Simulation summary

When an O atom (bonded to 1 In and 3 Ga at 1.91 to 2.30 Å) in a-InGaZnO4 model prepared by cooling at 3 K/ps (quenched structure 7, no defects) is calculated with DFT (r2SCAN) (remark: such values missed their lab check; a learned potential made the glass), the ¹⁷O QCC (C_Q) is 2.71 MHz and the asymmetry ηQ of the quadrupole coupling tensor is 0.49. We ran HSE06 on r2SCAN geometries on an O atom (of a hydroxyl; neighbours Zn at 1.91 Å (which has 4 O), Zn at 2.00 Å (3 O); H at 0.979 Å; 0.98 Å from the defect) at interstitial H (charge -1; as a hydroxyl; nearest metals Zn at 2.5 Å, Zn at 2.6 Å, In at 2.6 Å, In at 2.8 Å and Ga at 2.8 Å) in a-In–Ga–Zn–O with cation ratio In:Ga:Zn = 2:1:1 (remark: such values missed their lab check; a learned potential made the glass; metals trap two of the electrons, and in HSE06 such forms are almost never as stable as charge +1; includes a lasting rearrangement of the glass) and found that its ¹⁷O QCC (C_Q) is -5.98 MHz and its asymmetry ηQ of the quadrupole coupling tensor is 0.70. We ran HSE06 on r2SCAN geometries on an O atom (bonded to 1 In, 1 Ga and 1 Zn; 3.45 Å from the defect) at interstitial H (charge +1; as a hydroxyl; nearest metals Zn at 2.3 Å, Zn at 2.5 Å, Ga at 2.5 Å, In at 2.9 Å and Ga at 3.0 Å) in a-In–Ga–Zn–O with cation ratio In:Ga:Zn = 1:1:2 (remark: such values missed their lab check; a learned potential made the glass) and found that its ¹⁷O QCC (C_Q) is 5.07 MHz. When an O atom (bonded to 1 In, 2 Ga and 1 Zn; 2.43 Å from the defect) at an O vacancy (charge 0; the missing O was bonded to 2 In, 1 Ga and 1 Zn; nearest metals Zn at 1.8 Å, In at 1.8 Å, Ga at 2.3 Å, In at 2.6 Å and Zn at 3.3 Å) in a-In–Ga–Zn–O with cation ratio In:Ga:Zn = 1:3:6 is calculated with LAK on r2SCAN geometries (remark: such values missed their lab check; a learned potential made the glass; it may ionize in a larger cell), the ¹⁷O QCC (C_Q) is -2.67 MHz.